Calculated properties

Task: estimate the N12 result for 2H-NbS2 (P63/mmc) (+0.75% biaxial strain in the (0001) plane).
Answer: electronic density of states near the Fermi level (within about 0.2 eV) 0.957 states/eV per atom

Q: What does GAM give for Sr2IrPt3In4 (P-4m2) (on the lattice of Sr2IrPt3Al4) (remark: doubtful)?
A: The electronic density of states near the Fermi level (within about 0.2 eV) is 0.396 states/eV per atom.

Q: What does OFR2 give for MgZrCo2 (Fm-3m)?
A: The electronic density of states near the Fermi level (within about 0.2 eV) is 0.359 states/eV per atom and the average Fermi velocity is 3.294 10⁵ m/s.

Task: estimate the TASK result for δ-AuSn (P63/mmc) (-0.75% uniaxial strain along [0001]).
Answer: electronic density of states near the Fermi level (within about 0.2 eV) 0.289 states/eV per atom and average Fermi velocity 13.11 10⁵ m/s